Calculated properties

Q: What does BLYP give for Sn2GeSeTe2 in P-3m1, trigonal?
A: The electron effective mass m* is 0.13 m_0.

Task: estimate the LDA result for AlB3As4 in P-6m2, hexagonal.
Answer: electron effective mass m* 0.31 m_0

Task: estimate the GLLB-SC result for ordered MgGe0.5Si0.5N2 in P21, monoclinic.
Answer: electron effective mass m* 0.34 m_0

Task: estimate the PBE result for hawleyite (CdS).
Answer: electron effective mass m* 0.12 m_0
In the lab, CdS (wurtzite, P63mc) shows an electron mass of 0.21 m_e (300 K).